[SevenNet-0 (machine-learned potential)] Rb2SeO2F4 (space group I4/mmm): B0 = 17 GPa
[rMS-RPBEl] Sn3RhLa (space group I4mm): V/N = 25.0 Å³ per atom
[vdW-DF3-opt1] tin monoarsenide (space group P6_3/mmc): density of states N(E) averaged over approximately EF ± 0.2 eV = 0.277 states/eV per atom
[HSE06 hybrid DFT] Ir2NbCd (space group P4/mmm): lowest zone-center optical phonon frequency (negative if imaginary) = 60.54 cm⁻¹
[r2SCAN+D3(BJ)] Pt2TiSe5Te (space group Cm): shortest center-to-vertex distance in the Te coordination polyhedron = 2.631 angstrom, maximum distance from Te to its first-shell neighbors = 2.893 angstrom
[r2SCAN+rVV10] FeRbSe2 (space group C2/c): magnetic moment = 0.00 μ_B/atom
[r2SCAN+D3(BJ)] laitakarite (Bi4Se2S), at 1.5 GPa (remark: without LO-TO splitting): highest phonon wavenumber at q = 0 (without LO–TO splitting) = 221 cm⁻¹
[r2SCAN meta-GGA] ordered Hg0.125Zn0.875Se (space group P3m1), on the lattice of HgZn7S8: calculated lowest direct band-gap energy E_dir = 1.260 eV
[BEEF-vdW] MoSiB4 (space group Immm): V/N = 8.8 Å³ per atom
[r2SCAN meta-GGA] AgRhW2 (space group I4/mmm): resistivity–mean free path product in the basal plane = 8.624 10⁻¹⁶ Ω m², ρ × λ parallel to the c axis = 12.32 10⁻¹⁶ Ω m²
[r2SCAN meta-GGA] AgNi3N (space group Pm-3m): lowest zone-center optical phonon frequency (negative if imaginary) = 150.1 cm⁻¹
[DFT-LDA] Al2RuNb (space group P4/mmm): enthalpy of formation = -0.47 eV per atom
[vdW-DF-C09] Al3PSb2 (space group I-4m2): V/N = 26.5 Å³ per atom
[r2SCAN meta-GGA] Hg2Au4YLa5 (space group I4mm): enthalpy of formation = -0.76 eV per atom
[optB86b-vdW] Hf3C2N (space group P-3m1): V/N = 12.1 Å³ per atom
[Stillinger-Weber (force field)] ordered Zn0.5Cd0.5S0.25Se0.25Te0.5 (space group Fmm2): G_Hill = 27.07 GPa, polycrystalline Young's modulus (Hill) = 70.50 GPa, highest zone-center phonon frequency of the computed cell = 402.6 cm⁻¹, mixing enthalpy with respect to I-42m Cd4SSeTe2 and I-42m Zn4SSeTe2 = 11.58 meV per atom, ν_VRH = 0.302, polycrystalline longitudinal sound velocity = 4.164 km s⁻¹